Simulation summary

low-density a-InGaZnO4 model with ρ = 4.75 g·cm⁻³, Ga atom (bonded to 4 O; 3.03 Å from the defect) at an O vacancy (charge 0; the missing O was bonded to 1 In, 1 Ga and 1 Zn; nearest metals In at 1.7 Å, Ga at 1.7 Å, Zn at 2.4 Å, Ga at 3.0 Å and Zn at 3.7 Å)
functional: r2SCAN
remark: such values missed their lab check; a learned potential made the glass
quadrupole coupling C_Q of ⁷¹Ga: 12.9 MHz
field-gradient asymmetry η: 0.73

Ga2O3 in the amorphous phase, Ga atom (bonded to 5 O; to 4 O without the defect; 3.87 Å from the defect) at an O vacancy holding one H (charge -1; as H on metal; the missing O was bonded to 3 Ga; nearest metals Ga at 1.6 Å, Ga at 1.9 Å, Ga at 2.4 Å, Ga at 3.2 Å and Ga at 3.5 Å)
functional: HSE06 on r2SCAN geometries
remark: such values missed their lab check; a learned potential made the glass; metals trap two of the electrons, and in HSE06 such forms are almost never as stable as charge +1
quadrupole coupling C_Q of ⁷¹Ga: 11.9 MHz

amorphous In-Ga-Zn oxide (In:Ga:Zn = 1:3:2), Ga atom (bonded to 4 O at 1.81 to 1.87 Å) (the lower in coupling of 2 such), defect-free, quenched sample 4
functional: r2SCAN with semicore states
remark: such values missed their lab check; a learned potential made the glass
quadrupole coupling C_Q of ⁷¹Ga: -12.2 MHz

amorphous multicomponent oxide with In, Ga and Zn cations in a mole ratio of 1:2:1, Ga atom (bonded to 4 O; 2.69 Å from the defect) at an O vacancy (charge +2; the missing O was bonded to 2 Ga and 1 Zn; nearest metals Zn at 2.1 Å, Ga at 2.7 Å, Ga at 2.9 Å, Ga at 3.3 Å and Ga at 3.3 Å)
functional: r2SCAN
remark: such values missed their lab check; a learned potential made the glass; includes a lasting rearrangement of the glass
quadrupole coupling C_Q of ⁷¹Ga: -23.5 MHz
field-gradient asymmetry η: 0.54